DFT results

Q: What does PBEsol give for Cs$_2$Rh$_2$Cu$_4$P$_5$ in I4/mmm, #139?
A: The net spin moment is 0.00 μB per atom.

Q: What does LDA give for W$_5$OsSi$_2$ in P4mm, #99?
A: The net spin moment is 0.00 μB per atom.

Q: What does r2SCAN give for LiSr$_2$Nd$_6$Al$_3$O$_{16}$ in P4/mmm, #123 (remark: 4f moments left out)?
A: The net spin moment is 0.00 μB per atom.

Q: What does r2SCAN+D4 give for Ag$_7$RhC$_{32}$N$_{24}$ in P1, #1?
A: The net spin moment is 0.00 μB per atom.

Task: estimate the r2SCAN result for RbGaF$_3$ in P4/nmm, #129.
Answer: net spin moment 0.00 μB per atom

Q: What does r2SCAN+U+rVV10 give for CaPbBi$_2$Mn$_4$Al$_2$O$_{16}$ in P1, #1?
A: The net spin moment is 0.00 μB per atom.

Q: What does r2SCAN give for Ni$_2$RhP$_2$ in Cmcm, #63?
A: The net spin moment is 0.00 μB per atom.

Q: What does r2SCAN give for Li$_5$CoN$_3$ in Pmmn, #59?
A: The net spin moment is 0.00 μB per atom.

Q: What does r2SCAN give for Sc$_5$Hf$_3$N$_8$ in R-3m, #166?
A: The net spin moment is 0.00 μB per atom.

Task: estimate the r2SCAN result for Ta$_4$SbSe in P4mm, #99.
Answer: net spin moment 0.00 μB per atom

Task: estimate the r2SCAN result for Th$_7$Sb$_6$F$_{10}$ in P-6, #174.
Answer: net spin moment 0.00 μB per atom

Q: What does r2SCANh give for Zn$_3$MoN$_4$ in Pmn2$_1$, #31?
A: The net spin moment is 0.00 μB per atom.